When a supported Nb_6 cluster on bare c-TaN(100) with a distorted substrate (no chemical reaction with the support) is calculated with DFT-PBEsol (remark: the same calculation in r2SCAN+rVV10 missed its lab check; rests on an intact structure that is metastable against reacting with the surface; a soft, vacancy-free slab, unlike the real crystal), the relative energy of the upright or heaped isomer with respect to the flat-lying isomer is 1.41 eV.
When a cluster of 4 platinum atoms on an octahedrally coordinated (1T) PtSe2 monolayer (no chemical reaction with the support) is calculated with rev-vdW-DF2 (remark: the same calculation in r2SCAN+rVV10 missed its lab check; rests on an intact structure that is metastable against reacting with the surface), the relative energy of the upright or heaped isomer with respect to the flat-lying isomer is -0.43 eV.
When Mn_5 on bare wz-ZnO(10-10) (no chemical reaction with the support) is calculated with r2SCAN+rVV10 (remark: this method missed its lab check; the flat form isn't level), the relative energy of the upright or heaped isomer with respect to the flat-lying isomer is 0.74 eV.
We ran r2SCAN+rVV10 on a 6-atom Nb cluster on bare rutile TiO2(110) (unreacted with the surface) (remark: this method missed its lab check; rests on an intact structure that is metastable against reacting with the surface; depends on the slab's thickness) and found that its relative energy of the upright or heaped isomer with respect to the flat-lying isomer is -0.22 eV.
When a supported Co_4 cluster on bare AlN(10-10) (no chemical reaction with the support) is calculated with DFT-PBEsol (remark: the same calculation in r2SCAN+rVV10 missed its lab check), the relative energy of the upright or heaped isomer with respect to the flat-lying isomer is 0.17 eV.
We ran DFT-PBEsol on a 6-atom Mg cluster on bare β-Si3N4(0001) (unreacted with the surface) (remark: the same calculation in r2SCAN+rVV10 missed its lab check; an atom lies within the surface; the surface is metastable, as it has a lower form; the flat form isn't level) and found that its relative energy of the upright or heaped isomer with respect to the flat-lying isomer is 0.89 eV.